{"formula": "RhCl(CO)2 on Cl/Rh(211) at an Cl precoverage of 5.6 atoms/nm²", "case": "supercell area of 1.07 nm²", "xc": "rev-vdW-DF2", "remark": "the layer rearranges into a higher form than its reference, and a lower one may exist", "shortest bond from adsorbate Rh to surface Rh [Å]": 2.67, "shortest bond from adsorbate C to surface Rh [Å]": 2.00, "shortest bond from adsorbate Cl to surface Rh [Å]": 2.46, "longest Rh-C bond length within the adsorbate [Å]": 2.01, "longest C-O bond length within the adsorbate [Å]": 1.17, "Rh-Cl bond length within the adsorbate [Å]": 2.53}